First-principles data

Task: estimate the r²SCAN result for O diffusion along the coincidence interface of Ru(0001) with TiN(001) (matched at 16:11 surface cells, rotated by 4.3°, TiN strained by 3.1% and -0.2%) (remark: this method missed its lab check; an idealized interface).
Answer: activation energy for diffusion along [2-1-10] (including any defect formation energy) 1.84 eV, activation energy for diffusion along [01-10] (including any defect formation energy) 1.84 eV, activation energy in the easiest direction minus the bulk value 0.71 eV and ΔQ + E_seg for the direction of lowest activation energy, with ΔQ = Qgb − Q_bulk -1.62 eV

Task: estimate the r²SCAN result for C diffusion along the Σ3 (112)[1-10] symmetric tilt grain boundary in fcc Cu (remark: this method missed its lab check).
Answer: activation energy for diffusion along [1-10] (including any defect formation energy) 0.54 eV, activation energy for diffusion along [11-1] (including any defect formation energy) 1.35 eV, activation energy in the easiest direction minus the bulk value -0.62 eV and ΔQ + E_seg for the direction of lowest activation energy, with ΔQ = Qgb − Q_bulk -1.19 eV

Task: estimate the RPBE result for Si diffusion along the Σ11 (332)[1-10] symmetric tilt grain boundary in bcc W (remark: the same calculation in r2SCAN missed its lab check).
Answer: activation energy for diffusion along [1-10] (including any defect formation energy) 3.48 eV, activation energy for diffusion along [11-3] (including any defect formation energy) 2.54 eV, activation energy in the easiest direction minus the bulk value -2.15 eV and ΔQ + E_seg for the direction of lowest activation energy, with ΔQ = Qgb − Q_bulk -3.31 eV

Task: estimate the PBEsol result for Ge migration along the fcc Ir Σ11 (113)[1-10] symmetric tilt GB (remark: the same calculation in r2SCAN missed its lab check).
Answer: activation energy for diffusion along [1-10] (including any defect formation energy) 2.86 eV, activation energy for diffusion along [33-2] (including any defect formation energy) 3.72 eV, activation energy in the easiest direction minus the bulk value -1.01 eV and ΔQ + E_seg for the direction of lowest activation energy, with ΔQ = Qgb − Q_bulk -1.59 eV

Q: What does PBEsol give for Mg diffusion along the Σ9 (114)[1-10] symmetric tilt grain boundary in bcc Mo (remark: the same calculation in r2SCAN missed its lab check)?
A: The activation energy for diffusion along [22-1] (including any defect formation energy) is 3.67 eV.

Task: estimate the RPBE result for Si diffusion along the Σ7 (21-30)[0001] symmetric tilt grain boundary in hcp Ru (remark: the same calculation in r2SCAN missed its lab check).
Answer: activation energy for diffusion along [0001] (including any defect formation energy) 1.78 eV and activation energy for diffusion along [4-510] (including any defect formation energy) 3.67 eV

Task: estimate the r²SCAN result for volume diffusion of zinc in rhodium (remark: this method missed its lab check).
Answer: Ea (diffusion, incl. any defect formation) 3.48 eV